compound	space group	system	theory	remark	result
ZrV₂S₄Se₂	P3̄m1	-1.5% biaxial strain in the (0001) plane	rVV10	without LO-TO splitting	highest zone-center phonon frequency 371 cm-1
Mg2Al3In3	C222	-	DFT-r2SCAN	-	volume 20.7 Å³/atom
Ag₂SiS₃	Cc	-2% uniaxial strain along [010]	DFT-HSE06	-	computed smallest direct gap 2.494 eV; energy relative to the unstrained cell 1.625 meV/atom; uniaxial stress, positive in tension -1.177 GPa
Zr₂PtSi₂	P4/mbm	-	DFT-PBEsol	-	formation energy -1.10 eV/atom
AlGeTe	R-3m	-	PET-OMat-S+D3(BJ) (machine-learned potential)	-	shear modulus (Hill average) 19.20 GPa; Young's modulus (Hill average) 47.62 GPa; elastic constant C11 85.69 GPa; elastic constant C12 21.85 GPa; elastic constant C13 9.53 GPa; elastic constant C33 42.10 GPa
TaAg₂Cu₃	P4mm	-	DFT-r2SCAN	without LO-TO splitting	highest zone-center phonon frequency 220 cm-1
Mg₃HgS₄	P4̄3m	-	DFT-PBEsol	-	formation energy -1.10 eV/atom
SrYZn₂Ga₂	P3̄m1	-	DFT-PBEsol	-	bulk modulus 57 GPa
Mo4W5	P-3m1	-	DFT-r2SCAN	-	volume 15.8 Å³/atom
SrVNO₂	Ima2	-	DFT-r2SCAN	-	volume 12.0 Å³/atom
ZrNbB₄	Pmma	2 + 2 superlattice	WC	-	density of states within about 0.4 eV of the Fermi level 0.269 states/eV per atom
GaAsO₄	I4̄	on the lattice of AlAsO4	DFT-HSE06	-	mean distance to the nearest neighbour 1.708 Å; mean distance from the Ga site to its 4 nearest neighbours 1.829 Å